DFT results

According to vdW-DF2, FeMnCo$_2$ [P4/mmm] (remark: doubtful) has a CoFe–CoMn mixing energy (Pm$\bar{3}$m endmembers as reference) of -10.67 meV atom⁻¹.